Q: What does GGA-PBEsol give for Si on Mo's site paired with one Mo vacancy in MoSi2 (I4/mmm) (remark: the same calculation in r2SCAN missed its lab check on diffusion in compounds; may not be converged with the cell's size)?
A: The effective E_f of the defect in stoichiometric material at 300 °C is 5.81 eV.